Simulation summary

hydroxylated monoclinic HfO2(-111) slab carrying 2.3 terminal OH groups, 2.3 bridging OH groups and 2.3 H2O molecules per square nanometer of surface, surface O atom (bonded to 3 Hf, and to Hf of the adsorbate; 1.2 Å below the adsorbate-free surface's top heavy atom) beside intact adsorbed HfCl4, adsorbate coverage of 0.76 per nm²; r2SCAN on r2SCAN+rVV10 geometries (remark: a bond of the surface opens); ground-state Bader charge of O: -1.36 e; final-state partial charge on O from Bader analysis, including the charge of the core hole: -0.83 e